DFT results

Ca2ThSi8O20 [I422], Ca vacancy by r²SCAN with HSE06 band edges (remark: further charges may be stable) → transition level above valence band (-1/-2) 2.76 eV, transition level below conduction band (-1/-2) 4.03 eV
ordered Cd0.5Zn0.5Te0.75Se0.25 [No. 5], (30-1) face, terminated by ZnTe over Cd2TeSe, from the bulk band edges by HSE → ionization energy 5.76 eV
AgCuGa2Se4 [I-4], Ga vacancy, site 2d at 0 0.5 0.75 by r²SCAN with HSE06 band edges (remark: further charges may be stable) → unpaired electrons (charge -1) 2, unpaired electrons (charge -2) 1, unpaired electrons (charge -3) 0.00
ordered Hg0.25Zn0.75Se [No. 31], (010) face, terminated by Zn2Se2 over Se by r²SCAN+rVV10 → surface energy 0.47 J/m²
KSi2P3 [No. 15], S dopant on a P site, Wyckoff position 8f (0.17, 0.06, 0.94), at the chemical potential limit most favorable to the defect by r²SCAN with HSE06 band edges (remark: further charges may be stable) → formation energy with Fermi level at valence band top (charge +1) -0.74 eV, formation energy with Fermi level at valence band top (charge 0) 0.90 eV
SnMoO4 [No. 109], (100) face, terminated by O over SnMoO2 by r²SCAN → surface energy 1.17 J/m²
La8CoRuRh2 [P2/m], (001) surface, ending in 2 La over CoRu and, on the other side, ending in 2 La over 2 Rh by r²SCAN → mean surface energy 0.90 J/m², mean tensile surface stress averaged over directions 0.7 N/m
wurtz-stannite Ag2CdSiS4, Ag_i diffusion, ion charge: 1, path: the easiest by HSE06 on a learned potential's paths → migration barrier 0.21 eV
AgMg2AlSe4 [I-42m], interstitial H, in the growth that favours it most by r²SCAN+rVV10 with HSE06 band edges (remark: further charges may be stable) → formation energy with Fermi level in mid gap 1.76 eV
β-GaAlO3, Si dopant on a Ga site, in the growth regime where the defect forms most readily by r²SCAN with HSE06 band edges → formation energy with Fermi level in mid gap -0.46 eV
YP5 [No. 11], (100) face, terminated by a half layer of Y over 3 P, from the bulk band edges by HSE → ionization energy 4.91 eV
Ba5LaS6 [No. 12], (10-1) face, terminated by S over Ba5LaS4 by r²SCAN+rVV10 → work function 1.73 eV
EuBi2S4 [No. 62], (101) face, terminated by 2 S over Bi and Eu by r²SCAN → surface energy 0.51 J/m²
BaLaAlO4 [No. 19], (010) face, terminated by a half layer of La2O2 over BaO, pattern: 1 of 2 that end so by r²SCAN → outer atoms move out from slab middle (La) -0.18 Å, outer atoms move out from slab middle (O) -0.02 Å
Ag2BeSnS4 [I-4], interstitial H by r²SCAN with HSE06 band edges → unpaired electrons (charge +1) 0.00, unpaired electrons (charge 0) 1, unpaired electrons (charge -1) 0.00
GaNbO4 [No. 12], N dopant on an O site, lattice site 4i, frac. coords [0.36, 0, 0.3] by r²SCAN with HSE06 band edges → transition level above valence band (+1/0) 1.27 eV, transition level below conduction band (+1/0) 3.85 eV, transition level above valence band (0/-1) 2.20 eV, transition level below conduction band (0/-1) 2.92 eV
KNaGdNbO5 [No. 129], (101) face, terminated by a half layer of Na over 2 O, from the bulk band edges by r²SCAN → electron affinity 0.53 eV
monoclinic Ga2O3, complex formed by a F dopant on an O site and a Li dopant on a Ga site by HSE (remark: another spin is within 0.1 eV) → net spin moment (charge +2) 3 μB
MgGe2O5 [No. 2], Al dopant on a Ge site, at (0, 0, 0.5) on the 1b Wyckoff position by r²SCAN with HSE06 band edges (remark: further charges may be stable) → emission width at 300 K (electron capture at charge 0) 0.72 eV
GdB6 [Pm-3m], (110) surface, ending in half a plane of GdB2 over 2 B by r²SCAN → outer atoms move out from slab middle (Gd) -0.39 Å, outer atoms move out from slab middle (B) -0.06 Å
La2Cu2O2TeS [No. 99], Mn dopant on a Cu site by DD-RSH-CAM → transition level above valence band (+1/0) 2.15 eV, transition level below conduction band (+1/0) 0.43 eV
VRuAs [F-43m], (311) surface, ending in V over As by r²SCAN → work function 4.46 eV
ZnNi9O10 [No. 2], (101) face, terminated by 2 O (out of Ni2O2) over 2 Ni (out of Ni2O2), Ni2O2 and ZnNiO2 by r²SCAN+U → filled surface states above valence top 1.39 eV, empty surface states below conduction bottom 0.81 eV, tensile surface stress averaged over directions 0.4 N/m
wolframite InTaO4, (11-1) face, terminated by O over O and O, from the bulk band edges by r²SCAN → ionization energy 7.75 eV